DFT results

r²SCAN+rVV10 predicts that tetragonal TaSb in P4/nmm has a R(450 nm) of 51 %, a R(550 nm) of 55 %, a R(633 nm) of 53 % and a R(650 nm) of 53 %.
r2SCAN gives orthorhombic Y₃Zn₂Ga₉ in Immm a R(450 nm) of 61 %, a R(550 nm) of 63 %, a R(633 nm) of 63 % and a R(650 nm) of 63 %.